Calculated properties

formula	case	functional	quadrupole coupling eQVzz/h of ⁶⁷Zn [MHz]	field-gradient asymmetry η	net spin on the atom (in its Voronoi cell) [electrons]	net s spin on the atom (in its PAW sphere) [electrons]	net d spin on the atom (in its PAW sphere) [electrons]
B4 OZn	Tc on the Zn site, charge +1, spin 2, about Cs symmetry, nucleus: Zn with 4 O at 1.95 to 2.01 Å, 3.06 Å from the atom with the most spin	HSE06	17.4	0.09	0.005	0.003	0.002